DFT results

| Compound | Space group | Method | Remark | Enthalpy of formation [eV per atom] |
|---|---|---|---|---|
| Ba2H3NSe6 | P-62m | MACE-MPA-0 (machine-learned potential) | - | -0.46 |
| MgHg2Zn2O5 | C2/m | DFT (PBE) | - | -1.02 |
| RuCoGaAl | P4mm | TPSS | doubtful: it includes the strain energy of another functional's geometry | -0.49 |
| Li$_{2}$AuAsSe$_{4}$ | P$\bar{4}$2m | SevenNet-l3i5 (machine-learned potential) | - | -0.46 |
| Sr$_{2}$NbZrO$_{6}$ (strontium niobium zirconium oxide) | I4/m | DFT (PBEsol) | - | -3.17 |
| LiLaAg$_{2}$ intermetallic | P4/mmm | DFT (PBE) | - | -0.14 |
| RuRhAl$_{2}$ intermetallic | Fm$\bar{3}$m | DFT (PBEsol) | - | -0.91 |
| LaNbO4 | P21 | r2SCAN meta-GGA | doubtful: it includes the strain energy of another functional's geometry | -3.33 |